Crystal  Symmetry  Case  Method  Calculated bandgap energy [eV]  expt.
CdS  P42/mnm  -3.6% strain along the [110] axis, no transverse cell relaxation  GW (G0W0 from HSE06)  2.60  unstrained CdS (wurtzite, zincblende): band gap = 2.42 eV (300 K, direct)